First-principles data

Formula; System; Theory; Remark; Initial-state ΔBE(In 1s) vs. the In mean in the defect-free film [eV]; Initial-state In 1s core-level binding energy shift relative to the same atom in the defect-free structure [eV]
amorphous InGaZnO4 of low density (5.53 g/cm³); "In atom (neighbours O at 2.06, 2.07, 2.11 and 2.38 Å; H at 1.99 Å; nearest metal Zn at 3.21 Å; 1.99 Å from the defect) at interstitial H (charge -1; as H on metal; nearest metals In at 2.0 Å, In at 2.0 Å, Zn at 2.4 Å, Zn at 2.9 Å and In at 3.1 Å)"; r2SCAN; "not checked against measurements; a learned potential made the glass; usually not the lowest form at this charge; without the cell's charged background, about 0.2 eV higher per unit of positive charge; with the core hole its sign may differ"; 0.17; -0.36
In2O3 with an amorphous structure; "In atom (bonded to 6 O; to 5 O without the defect; 2.79 Å from the defect) at interstitial H (charge -1; as a hydroxyl; nearest metals In at 2.5 Å, In at 2.5 Å, In at 2.6 Å, In at 2.8 Å and In at 2.8 Å)"; r2SCAN; "not checked against measurements; a learned potential made the glass; it may ionize in a larger cell; metals trap two of the electrons, and in HSE06 such forms are almost never as stable as charge +1; includes a lasting rearrangement of the glass; without the cell's charged background, about 0.2 eV higher per unit of positive charge; with the core hole its sign may differ"; 0.19; -0.34
a-In–Ga–Zn–O with cation ratio In:Ga:Zn = 10:1:1; "In atom (bonded to 6 O; 3.72 Å from the defect) at interstitial H (charge -1; as H on metal; nearest metals In at 1.8 Å, In at 2.1 Å, In at 2.9 Å, In at 2.9 Å and In at 3.2 Å)"; r2SCAN; "not checked against measurements; a learned potential made the glass; usually not the lowest form at this charge; without the cell's charged background, about 0.2 eV higher per unit of positive charge; with the core hole its sign may differ"; -0.20; 0.06
a-In–Ga–Zn–O with cation ratio In:Ga:Zn = 4:1:1; "In atom (bonded to 5 O; 2.68 Å from the defect) at interstitial H (charge +1; as a hydroxyl; nearest metals In at 2.7 Å, Ga at 2.7 Å, In at 2.7 Å, In at 2.8 Å and In at 2.9 Å)"; r2SCAN; "not checked against measurements; a learned potential made the glass; without the cell's charged background, about 0.2 eV higher per unit of positive charge; with the core hole its sign may differ"; 0.30; 0.34
amorphous In-Ga-O with In:Ga = 3:1; "In atom (bonded to 6 O; 3.81 Å from the defect) at an O vacancy (charge +2; the missing O was bonded to 3 In and 1 Ga; nearest metals In at 2.4 Å, In at 2.4 Å, In at 2.7 Å, Ga at 3.0 Å and Ga at 3.5 Å)"; r2SCAN; "not checked against measurements; a learned potential made the glass; includes a lasting rearrangement of the glass; without the cell's charged background, about 0.2 eV higher per unit of positive charge; with the core hole its sign may differ"; -0.43; -0.24
amorphous In-Ga-O with In:Ga = 1:2; "In atom (with a share of the trapped electrons; neighbours O at 2.20, 2.20, 2.22 and 2.40 Å; nearest metal Ga at 2.91 Å; 1.76 Å from the defect) at an O vacancy (charge 0; the missing O was bonded to 1 In and 3 Ga; nearest metals In at 1.8 Å, Ga at 1.9 Å, Ga at 2.3 Å, Ga at 2.3 Å and Ga at 3.2 Å)"; r2SCAN; "not checked against measurements; a learned potential made the glass; with the core hole its sign may differ"; 0.42; 0.10
amorphous In-Zn-O with In:Zn = 1:2; "In atom (bonded to 6 O; 3.61 Å from the defect) at an O vacancy holding two H (charge 0; as two H on metals; the missing O was bonded to 4 In; nearest metals In at 2.3 Å, In at 2.6 Å, In at 2.6 Å, In at 2.8 Å and Zn at 3.0 Å)"; r2SCAN; "not checked against measurements; a learned potential made the glass; with the core hole its sign may differ"; -0.39; -0.27
amorphous In-Zn-O with In:Zn = 5:1; "In atom (bonded to 6 O; 3.52 Å from the defect) at an O vacancy holding two H (charge 0; as two H on metals; the missing O was bonded to 3 In; nearest metals In at 2.0 Å, In at 2.1 Å, In at 2.3 Å, In at 2.8 Å and In at 3.3 Å)"; r2SCAN; "not checked against measurements; a learned potential made the glass; with the core hole its sign may differ"; 0.04; 0.03
amorphous In-Ga-Zn oxide (In:Ga:Zn = 2:1:2); "In atom (bonded to 6 O; 3.56 Å from the defect) at interstitial H (charge -1; as H on metal; nearest metals In at 1.8 Å, Zn at 1.8 Å, In at 3.0 Å, Zn at 3.1 Å and Zn at 3.2 Å)"; r2SCAN; "not checked against measurements; a learned potential made the glass; usually not the lowest form at this charge; without the cell's charged background, about 0.2 eV higher per unit of positive charge; with the core hole its sign may differ"; -0.36; -0.19
a-In–Ga–Zn–O with cation ratio In:Ga:Zn = 3:1:1; "In atom (bonded to 6 O; 3.42 Å from the defect) at interstitial H (charge -1; as a hydroxyl; nearest metals In at 2.7 Å, In at 2.8 Å, In at 2.9 Å, Ga at 2.9 Å and Zn at 3.1 Å)"; r2SCAN; "not checked against measurements; a learned potential made the glass; it may ionize in a larger cell; metals trap two of the electrons, and in HSE06 such forms are almost never as stable as charge +1; includes a lasting rearrangement of the glass; without the cell's charged background, about 0.2 eV higher per unit of positive charge; with the core hole its sign may differ"; -0.08; 0.27
a-In–Ga–Zn–O with cation ratio In:Ga:Zn = 5:1:3; "In atom (neighbours O at 2.12, 2.15, 2.16, 2.21 and 2.31 Å; H at 1.88 Å; nearest metal In at 3.02 Å; 1.88 Å from the defect) at an O vacancy holding two H (charge 0; as two H on metals; the missing O was bonded to 3 In and 1 Zn; nearest metals In at 1.9 Å, In at 2.5 Å, In at 2.5 Å, Zn at 2.6 Å and In at 3.6 Å)"; r2SCAN; "not checked against measurements; a learned potential made the glass; with the core hole its sign may differ"; -0.45; -0.05
amorphous In-Ga-Zn oxide (In:Ga:Zn = 4:2:3); "In atom (bonded to 5 O; to 6 O without the defect; 2.38 Å from the defect) at an O vacancy (charge 0; the missing O was bonded to 4 In; nearest metals In at 2.2 Å, In at 2.2 Å, In at 2.4 Å, In at 2.4 Å and In at 3.1 Å)"; r2SCAN; "not checked against measurements; a learned potential made the glass; with the core hole its sign may differ"; 0.35; 0.59
a-In–Ga–Zn–O with cation ratio In:Ga:Zn = 1:3:2; "In atom (bonded to 5 O; 3.89 Å from the defect) at an O vacancy holding two H (charge 0; as two H on metals; the missing O was bonded to 2 In, 1 Ga and 1 Zn; nearest metals In at 1.6 Å, Ga at 1.8 Å, Zn at 2.7 Å, In at 3.3 Å and Ga at 3.8 Å)"; r2SCAN; "not checked against measurements; a learned potential made the glass; the structure isn't a minimum in HSE06; includes a lasting rearrangement of the glass; with the core hole its sign may differ"; 0.01; -0.07
a-In–Ga–Zn–O with cation ratio In:Ga:Zn = 2:1:1; "In atom (bonded to 6 O; 2.87 Å from the defect) at interstitial H (charge +1; as a hydroxyl; nearest metals In at 2.6 Å, Ga at 2.6 Å, In at 2.7 Å, Ga at 2.8 Å and In at 2.8 Å)"; r2SCAN; "not checked against measurements; a learned potential made the glass; without the cell's charged background, about 0.2 eV higher per unit of positive charge; with the core hole its sign may differ"; 0.21; 0.29
a-In–Ga–Zn–O with cation ratio In:Ga:Zn = 3:2:1; "In atom (bonded to 5 O; 3.66 Å from the defect) at an O vacancy holding one H (charge -1; as H on metal; the missing O was bonded to 3 In and 1 Ga; nearest metals Ga at 1.6 Å, In at 1.7 Å, In at 2.3 Å, In at 2.5 Å and Ga at 3.7 Å)"; r2SCAN; "not checked against measurements; a learned potential made the glass; it may ionize in a larger cell; metals trap two of the electrons, and in HSE06 such forms are almost never as stable as charge +1; without the cell's charged background, about 0.2 eV higher per unit of positive charge; with the core hole its sign may differ"; 0.13; -0.09
a-In–Ga–Zn–O with cation ratio In:Ga:Zn = 5:1:6; "In atom (bonded to 4 O; 3.56 Å from the defect) at interstitial H (charge -1; as a hydroxyl; nearest metals Zn at 2.4 Å, Zn at 2.5 Å, In at 2.7 Å, Zn at 2.9 Å and Zn at 3.3 Å)"; r2SCAN; "not checked against measurements; a learned potential made the glass; it may ionize in a larger cell; metals trap two of the electrons, and in HSE06 such forms are almost never as stable as charge +1; without the cell's charged background, about 0.2 eV higher per unit of positive charge; with the core hole its sign may differ"; 0.33; 0.09
amorphous In-Ga-O with In:Ga = 1:1; "In atom (bonded to 6 O; 3.99 Å from the defect) at an O vacancy holding two H (charge +2; as one H on metal and a hydroxyl; the missing O was bonded to 2 In and 1 Ga; nearest metals Ga at 1.9 Å, In at 2.3 Å, In at 2.3 Å, Ga at 3.6 Å and In at 3.7 Å)"; r2SCAN; "not checked against measurements; a learned potential made the glass; without the cell's charged background, about 0.2 eV higher per unit of positive charge; with the core hole its sign may differ"; 0.26; 0.12
a-In–Ga–Zn–O with cation ratio In:Ga:Zn = 2:3:1; "In atom (bonded to 6 O; 2.52 Å from the defect) at an O vacancy (charge +2; the missing O was bonded to 2 In, 1 Ga and 1 Zn; nearest metals Ga at 1.7 Å, Zn at 2.1 Å, In at 2.4 Å, In at 2.5 Å and In at 3.5 Å)"; r2SCAN; "not checked against measurements; a learned potential made the glass; includes a lasting rearrangement of the glass; without the cell's charged background, about 0.2 eV higher per unit of positive charge; with the core hole its sign may differ"; -0.01; -0.17
amorphous In-Zn-O with In:Zn = 1:3; "In atom (bonded to 5 O; 2.07 Å from the defect) at an O vacancy (charge +2; the missing O was bonded to 1 In and 3 Zn; nearest metals In at 2.1 Å, Zn at 2.3 Å, Zn at 2.7 Å, Zn at 3.1 Å and Zn at 3.2 Å)"; r2SCAN; "not checked against measurements; a learned potential made the glass; without the cell's charged background, about 0.2 eV higher per unit of positive charge; with the core hole its sign may differ"; 0.35; 0.25
amorphous In-Ga-Zn oxide (In:Ga:Zn = 3:1:2); "In atom (with a share of the trapped electrons; neighbours O at 2.11, 2.18 and 2.29 Å; nearest metal Zn at 2.67 Å; 4.36 Å from the defect) at interstitial H (charge -1; as a hydroxyl; nearest metals Ga at 2.3 Å, In at 2.7 Å, In at 2.7 Å, Zn at 3.1 Å and In at 3.2 Å)"; r2SCAN; "not checked against measurements; a learned potential made the glass; metals trap two of the electrons, and in HSE06 such forms are almost never as stable as charge +1; includes a lasting rearrangement of the glass; without the cell's charged background, about 0.2 eV higher per unit of positive charge; with the core hole its sign may differ"; 0.24; 0.19
amorphous In-Ga-O with In:Ga = 2:1; "In atom (bonded to 5 O; to 6 O without the defect; 2.71 Å from the defect) at an O vacancy (charge 0; the missing O was bonded to 3 In and 1 Ga; nearest metals In at 1.7 Å, In at 2.0 Å, Ga at 2.2 Å, In at 2.7 Å and Ga at 3.3 Å)"; r2SCAN; "not checked against measurements; a learned potential made the glass; includes a lasting rearrangement of the glass; with the core hole its sign may differ"; 0.29; 0.27
amorphous In-Zn oxide (In:Zn = 1:1); "In atom (bonded to 6 O; 2.63 Å from the defect) at interstitial H (charge +1; as a hydroxyl; nearest metals In at 2.5 Å, In at 2.6 Å, In at 2.9 Å, In at 3.2 Å and Zn at 3.2 Å)"; r2SCAN; "not checked against measurements; a learned potential made the glass; includes a lasting rearrangement of the glass; without the cell's charged background, about 0.2 eV higher per unit of positive charge; with the core hole its sign may differ"; -0.27; 0.10